First-principles data

crystal  space group  method  B0 [GPa]
CaLaScHfO6  P21  r2SCAN  167
tetragonal W₄NiCuO₁₁Te₂  I4̄m2  r2SCAN  133
monoclinic Pd₇Fe₂  C2/m  r2SCAN  180
Ni4In2N  I41/amd  r2SCAN  155
trigonal MgLiGeS₃  P3̄1m  r²SCAN+rVV10  52
trigonal Zr₉C₄O₂  P3̄c1  r2SCAN  181
triclinic Zr₁₆Hf₄O₃₇S  P1  r2SCAN  185
AgBO2  Cc  r2SCAN  25
monoclinic Ti₂Zn₃GeN₆  Cm  r2SCAN  171
trigonal Zn₄GeTe₅  P3m1  r²SCAN+rVV10  50
monoclinic Ba₃SrO₈  C2/m  r²SCAN+rVV10  83
rhombohedral Cu₄LaP₂  R3̄m  LDA  140